| formula | system | method | max. GeCl restoring force [eV/Å] | distance risen by the GeCl when the restoring force peaks [Å] | outgoing polar angle θ_out of GeCl at the point of escape [degrees] | parallel kinetic energy E_∥ of GeCl on clearing the surface [eV] | internal kinetic energy E_kin,int of GeCl on clearing the surface [eV] | total kinetic energy of the slab atoms at the moment the GeCl comes clear [eV] |
|---|---|---|---|---|---|---|---|---|
| clean Ge(100)-p(2×2) buckled-dimer surface after addition of 6.3 Cl atoms per nm² | recoil ejection of GeCl from the surface, single trajectory, recoil energy 6.591 eV, whole GeCl group kicked along the outward surface normal, 3 Ge–Ge bonds to the surface, group's Ge atom 2.03 Å below the topmost atom, 1.28 nm² cell, 0 K | r2SCAN molecular dynamics | 3.54 | 0.950 | 12 | 0.03 | 0.19 | 0.66 |